DFT results

beta-NaS [P63/mmc], under +1% of biaxial strain in the (0001) plane; HSE; calculated width of the largest electronic gap close to EF 2.500 eV; calculated E_gap (HOMO-LUMO) 2.500 eV
Pt4GeSi3 [#6], Sb incorporated on the Si sublattice (Sb_Si) (site 2 of 3), 1 in 12; GGA-PBE; cell parameter a 5.761 Å; b lattice parameter 3.695 Å; lattice parameter c 6.078 Å; mean dopant–neighbour distance over the 8 closest atoms 2.784 Å; change in cell volume per atom 2.552 %
In4Ga4As4BiSb3 [#160]; GGA-PBEsol (remark: doubtful); Voigt–Reuss–Hill shear modulus 17.19 GPa; aggregate Young's modulus Y (VRH) 46.47 GPa; C11 74.04 GPa; C12 53.68 GPa; C13 27.98 GPa; C33 101.1 GPa
Cu2CdTiS4 [#121], (100) surface, 8.2 Å film; GGA-PBEsol; ionization energy 6.12 eV